[GGA-PBEsol] tetragonal Sr₂CuO₄ (I4/mmm), (001) surface, 6.1 Å thick: surface formation energy = 0.58 J/m^2
[LDA] hexagonal MoSn₂ (P6₂22), (0001) surface, 4.9 Å thick (remark: doubtful: it includes the strain energy of another functional's geometry): surface formation energy = 1.50 J/m^2
[PBE+D3(BJ)] orthorhombic ordered Ba₀.₅Sr₀.₅O₂ (Pmn2₁), (100) surface, 10.1 Å thick (remark: doubtful: it includes the strain energy of another functional's geometry): surface formation energy = 0.53 J/m^2
[rev-vdW-DF2] TaNb2N3 (Amm2), (010) surface, 4.4 Å film (remark: doubtful: it includes the strain energy of another functional's geometry): surface formation energy = 3.43 J/m^2
[GGA-PBEsol] Bi2NbVO8 (I-4m2), (100) surface, 3.7 Å film: surface formation energy = 0.37 J/m^2
[LDA] rhombohedral ZnGeN₂ (zinc germanium nitride) (R3m), (112̄0) surface, 8.0 Å thick (remark: doubtful: it includes the strain energy of another functional's geometry): surface formation energy = 1.49 J/m^2
[PET-OMat-S+D3(BJ) (machine-learned potential)] In4As3Sb (P3m1), (11-20) surface, 8.9 Å film: surface formation energy = 0.54 J/m^2
[PW91] orthorhombic ordered In₀.₈Ga₀.₂Sb (Imm2), (100) surface, 6.8 Å thick (remark: doubtful: it includes the strain energy of another functional's geometry): surface formation energy = 0.41 J/m^2
[PET-OMat-S (machine-learned potential)] HfTiSi2 (Pmn21), (100) surface, 7.4 Å film: surface formation energy = 1.85 J/m^2
[GGA-PBEsol] NbP (I41md), (110) surface, 5.9 Å film: surface formation energy = 2.49 J/m^2
[SevenNet-0 (machine-learned potential)] monoclinic Te₂GeO₆ (P2₁/c), (010) surface, 6.9 Å thick: surface formation energy = 0.43 J/m^2
[PET-OMAD-S (machine-learned potential)] Au6Ag (C2/m), (001) surface, 12.7 Å film: surface formation energy = 1.20 J/m^2
[GGA-PBEsol] TaGe2 (Fddd), (001) surface, 6.7 Å film: surface formation energy = 1.93 J/m^2
[PBEsol+D3(BJ)] CuPt-ordered Ga2PAs (R3m), (11-20) surface, 7.8 Å film (remark: doubtful: it includes the strain energy of another functional's geometry): surface formation energy = 1.06 J/m^2
[GGA-PBEsol] hexagonal Ta₂NbN₃ (P6̄2m), (101̄0) surface, 18.0 Å thick: surface formation energy = 3.53 J/m^2
[RPBE] orthorhombic ordered W₀.₅Mo₀.₅ (Cmmm), (010) surface, 4.4 Å thick (remark: doubtful: it includes the strain energy of another functional's geometry): surface formation energy = 2.74 J/m^2